DFT results

Calculations on NiCp2 adsorbed on bare RuAl(110) (not dissociated, surface concentration 1.00E14 cm-2) with r2SCAN+rVV10 (remark: partly dissociated, with a bond stretched by over 18%) yield a largest change in C–C bond distance upon adsorption of 0.078 Å and a largest change in d(C–H) from the free to the adsorbed molecule of 0.017 Å.
Calculations on the surface reaction SiHCl3* → SiCl3* + H* over NiSi(111) (Ni/Si termination) at a Me-amd coverage of 1.9 per nm² (1.54 nm² cell, Me-amd: N,N'-dimethylacetamidinate) with harmonic transition-state theory on rev-vdW-DF2 (remark: this method missed its lab check on clean surfaces' barriers; the layer rearranges into a higher form than its reference, and a lower one may exist; the search may have missed a lower arrangement of the layer; any barrier to entering the layer is left out; may be too fast, as any rise to the separated fragments isn't counted) yield a log10(s_r) at 300 °C, with s_r the reactive sticking coefficient without blocking by the layer of -3.3.
Calculations on N on O's site next to S on O's site in monoclinic HfO2 (space group P21/c) (charge +1, at a 3-fold site of O, C1 symmetry, local vibrational mode: the only one) with RPBE at r2SCAN's lattice (remark: its lab check passed, but had no case like this; may lie within the host's longitudinal optical band) yield a harm. freq. of 828 cm-1.
With HSE06, we obtain for a S–Al defect pair (SO–AlSi) in quartz (O2Si) (space group #154) (charge 0, spin 1/2, about C1 symmetry, nucleus: Al with 3 O at 1.69 to 1.71 Å and 1 S at 2.33 Å, part of the defect, 2.33 Å from the atom with the most spin) a ²⁷Al nuclear quadrupole coupling constant (NQCC) of 20.0 MHz, an EFG asymmetry parameter η of 0.27, a spin-up minus spin-down electron count in the atom's Voronoi cell of -0.006 electrons, a s-projected spin magnetization within the atom's PAW sphere of -0.002 electrons, a p-orbital spin population in the atom's PAW sphere of -0.003 electrons and a d-orbital spin population in the atom's PAW sphere of -0.002 electrons.
With r2SCAN+rVV10, we obtain for a neutral Pb atom on Si's site in clean Si(001)-2×1, with its top two layers of Ge (2.36 nm² cell) (remark: this method missed its lab check) an E(layer 3, between dimer rows) − E(layer 9) of -0.40 eV, an energy of the atom in the fourth layer between the dimer rows relative to the ninth layer of -0.23 eV, an energy of the atom in the fourth layer under a dimer row relative to the ninth layer of -0.02 eV and a segregation energy from the ninth to the sixth atomic layer, negative if favourable of -0.04 eV.
Calculations on iridium replacing one silicon atom in the outermost layer of the (0001) surface of Ti5Si3 terminated by silicon and titanium with r2SCAN+rVV10 on rescaled rev-vdW-DF2 geometries (remark: the same calculation in rev-vdW-DF2 missed its lab check on pure metals; the slab may have a lower magnetic state) yield an E_sub (Ir replacing Si, solid Ir and Si as references) of 0.62 eV.
Calculations on the Mo monomer at an A step (square microfacet) on Re(0001) with RPBE yield an energy change for attachment to the step from the lower terrace, relative to the terrace site of -0.917 eV.
With RPBE//r2SCAN+rVV10, we obtain for the reaction O-H* + (O)2Ti(OiPr)2* → (O)3Ti(OiPr)* + iPrOH (later ligand exchange; following O-H* + Ti(OiPr)4 → O-Ti(OiPr)3* + iPrOH and then O-H* + O-Ti(OiPr)3* → (O)2Ti(OiPr)2* + iPrOH; the grafted Ti is bonded to two O and one OH of the surface) on hydroxylated α-Al2O3(0001), with 15.3 bridging OH per nm² (1.37 nm² cell) (remark: not checked against measurements) a ΔE_rxn (to separated products) of -0.17 eV, a reaction energy to the adsorbed products, before desorption of 0.24 eV and a desorption energy of the gas-phase product of -0.41 eV.